First-principles data

Task: estimate the SCAN result for Al₃GaP₂As₂ (Pmm2, No. 25) (remark: doubtful: it includes the strain energy of another functional's geometry).
Answer: formation energy -0.6 eV/atom

Q: What does DFT-PBEsol give for Sc₃AlPb (Pm-3m, No. 221)?
A: The density of states within about 0.2 eV of the Fermi level is 0.458 states/eV per atom, the shear modulus (Hill average) is 30.83 GPa, the Young's modulus (Hill average) is 76.72 GPa, the elastic constant C11 is 144.9 GPa, the elastic constant C12 is 2.47 GPa and the elastic constant C44 is 16.21 GPa.